{"formula": "Al5 Co2 Rh2 Ru1", "sg": "Cm", "xc": "r2SCAN", "DOS within ~0.2 eV of E_F [states/eV per atom]": 0.174}
{"formula": "S4 V1 Zr1", "sg": "Pc", "case": "(010) facet, film thickness 12.0 Å", "xc": "HSE06", "remark": "doubtful", "electron affinity χ [eV]": 5.75}